According to r²SCAN, SrPd$_{2}$In (Pmma, No. 51) ((001)-plane biaxial strain: +2%, cell clamped out of plane) has a DOS within ~0.2 eV of E$_{F}$ of 0.388 states/eV per atom, a ΔE vs. the undeformed cell of 7.930 meV atom⁻¹ and an average in-plane stress (tensile positive) of 2.727 GPa.

According to MN15-L, Sc$_{3}$CrN (Pm$\bar{3}$m, No. 221) (remark: not the ground state) has a DOS within ~0.2 eV of E$_{F}$ of 0.238 states/eV per atom, a spin polarisation near the Fermi level of 61.37 % and a maximum local spin moment of 4.152 μB.

At the r²SCAN level, Cr$_{2}$ZrTi$_{2}$CP$_{4}$ (Imm2, No. 44) shows a DOS within ~0.2 eV of E$_{F}$ of 0.473 states/eV per atom, a spin polarisation near the Fermi level of 32.54 % and a maximum local spin moment of 3.072 μB.

According to GGA-PBEsol, Ca2Pd3AgIn4 (P-4m2) (remark: doubtful) has a DOS within ~0.2 eV of E$_{F}$ of 0.468 states/eV per atom.